interstitial H in non-crystalline Sn-Zn oxide of metal ratio Sn:Zn = 1:2 (charge -1, as a hydroxyl whose O is bonded to Zn at 1.95 Å, Zn at 2.02 Å, Zn at 2.05 Å, with the next O 1.5 Å from H) was studied in DFT-r2SCAN (remark: a learned potential made the glass; this method's wavenumbers just missed their lab check), where its O-H stretching vibration wavenumber without anharmonic correction equals 2679 cm-1, its r(O–H) equals 1.017 angstrom and its Bader charge of H equals 0.63 e. Within DFT-r2SCAN, H interstitial in amorphous In-Sn-Zn-O (In:Sn:Zn = 4:1:1) (charge +1, as a hydroxyl whose O is bonded to In at 2.10 Å, In at 2.20 Å, with the next O 1.66 Å from H) (remark: a learned potential made the glass; this method's wavenumbers just missed their lab check) is found to have an O-H stretching vibration wavenumber without anharmonic correction of 3146 cm-1, a r(O–H) of 0.991 angstrom and a Bader charge of H of 0.60 e. Within DFT-r2SCAN, interstitial H in amorphous In-Ga-Mg oxide (In:Ga:Mg = 1:1:1) (charge +1, as a hydroxyl whose O is bonded to Ga at 1.97 Å, Mg at 2.29 Å, Ga at 2.34 Å, with the next O 2.24 Å from H) (remark: a learned potential made the glass; this method's wavenumbers just missed their lab check) is found to have an O-H stretching vibration wavenumber without anharmonic correction of 3620 cm-1, a r(O–H) of 0.974 angstrom and a Bader charge of H of 0.59 e. H interstitial in amorphous Al-Sn-Zn-O (Al:Sn:Zn = 1:2:4) (charge -1, as a hydroxyl whose O is bonded to Zn at 2.07 Å, Sn at 2.08 Å, with the next O 1.83 Å from H) was studied in DFT-r2SCAN (remark: a learned potential made the glass; this method's wavenumbers just missed their lab check), where its O-H stretching vibration wavenumber without anharmonic correction equals 3510 cm-1, its r(O–H) equals 0.975 angstrom and its Bader charge of H equals 0.61 e. Within DFT-r2SCAN, H interstitial in amorphous In-Ga-Sn-O (In:Ga:Sn = 4:1:1) (charge +1, as a hydroxyl whose O is bonded to Ga at 1.92 Å, Sn at 2.37 Å, In at 2.43 Å, with the next O 1.53 Å from H) (remark: a learned potential made the glass; this method's wavenumbers just missed their lab check) is found to have an O-H stretching vibration wavenumber without anharmonic correction of 2651 cm-1, a r(O–H) of 1.020 angstrom and a Bader charge of H of 0.64 e. Within DFT-r2SCAN, interstitial H in non-crystalline In-W oxide of metal ratio In:W = 5:1 (charge -1, as a hydroxyl whose O is bonded to In at 2.12 Å, In at 2.25 Å, In at 2.34 Å, with the next O 1.79 Å from H) (remark: a learned potential made the glass; this method's wavenumbers just missed their lab check) is found to have an O-H stretching vibration wavenumber without anharmonic correction of 3390 cm-1, a r(O–H) of 0.982 angstrom and a Bader charge of H of 0.62 e. Within DFT-r2SCAN, interstitial H in non-crystalline In-Si oxide of metal ratio In:Si = 14:1 (charge -1, as a hydroxyl whose O is bonded to In at 2.11 Å, In at 2.22 Å, In at 2.58 Å, with the next O 1.6 Å from H) (remark: a learned potential made the glass; this method's wavenumbers just missed their lab check) is found to have an O-H stretching vibration wavenumber without anharmonic correction of 3085 cm-1, a r(O–H) of 0.996 angstrom and a Bader charge of H of 0.62 e. Within DFT-r2SCAN, interstitial H in non-crystalline In-Nb oxide of metal ratio In:Nb = 5:1 (charge +1, as a hydroxyl whose O is bonded to Nb at 2.12 Å, In at 2.16 Å, with the next O 2.2 Å from H) (remark: a learned potential made the glass; this method's wavenumbers just missed their lab check) is found to have an O-H stretching vibration wavenumber without anharmonic correction of 3668 cm-1, a r(O–H) of 0.971 angstrom and a Bader charge of H of 0.62 e. Within DFT-r2SCAN, H interstitial in amorphous In-Si-Zn-O (In:Si:Zn = 3:1:2) (charge +1, as a hydroxyl whose O is bonded to Zn at 1.95 Å, In at 2.17 Å, Zn at 2.18 Å, with the next O 1.76 Å from H) (remark: a learned potential made the glass; this method's wavenumbers just missed their lab check) is found to have an O-H stretching vibration wavenumber without anharmonic correction of 3397 cm-1, a r(O–H) of 0.982 angstrom and a Bader charge of H of 0.62 e. interstitial H in non-crystalline In-Ta oxide of metal ratio In:Ta = 5:1 (charge +1, as a hydroxyl whose O is bonded to In at 2.17 Å, In at 2.18 Å, In at 2.26 Å, with the next O 1.72 Å from H) was studied in DFT-r2SCAN (remark: a learned potential made the glass; this method's wavenumbers just missed their lab check), where its O-H stretching vibration wavenumber without anharmonic correction equals 3426 cm-1, its r(O–H) equals 0.979 angstrom and its Bader charge of H equals 0.61 e. Within DFT-r2SCAN, interstitial H in non-crystalline In-Ti oxide of metal ratio In:Ti = 5:1 (charge -1, as a hydroxyl whose O is bonded to In at 2.17 Å, Ti at 2.19 Å, In at 2.23 Å, with the next O 2.03 Å from H) (remark: a learned potential made the glass; this method's wavenumbers just missed their lab check) is found to have an O-H stretching vibration wavenumber without anharmonic correction of 3647 cm-1, a r(O–H) of 0.971 angstrom and a Bader charge of H of 0.60 e. Within DFT-r2SCAN, interstitial H in amorphous In-Sn oxide (In:Sn = 9:1) (charge -1, as a hydroxyl whose O is bonded to In at 2.25 Å, In at 2.30 Å, In at 2.30 Å, with the next O 2.14 Å from H) (remark: a learned potential made the glass; this method's wavenumbers just missed their lab check) is found to have an O-H stretching vibration wavenumber without anharmonic correction of 3598 cm-1, a r(O–H) of 0.970 angstrom and a Bader charge of H of 0.53 e. Within DFT-r2SCAN, interstitial H in non-crystalline In-Sn oxide of metal ratio In:Sn = 5:1 (charge -1, as a hydroxyl whose O is bonded to In at 2.06 Å, In at 2.14 Å, In at 2.16 Å, with the next O 1.31 Å from H) (remark: a learned potential made the glass; this method's wavenumbers just missed their lab check) is found to have an O-H stretching vibration wavenumber without anharmonic correction of 1741 cm-1, a r(O–H) of 1.084 angstrom and a Bader charge of H of 0.64 e. interstitial H in non-crystalline Sn-Zn oxide of metal ratio Sn:Zn = 2:1 (charge -1, as a hydroxyl whose O is bonded to Zn at 1.98 Å, Sn at 2.05 Å, with the next O 1.5 Å from H) was studied in DFT-r2SCAN (remark: a learned potential made the glass; this method's wavenumbers just missed their lab check), where its O-H stretching vibration wavenumber without anharmonic correction equals 2590 cm-1, its r(O–H) equals 1.022 angstrom and its Bader charge of H equals 0.63 e.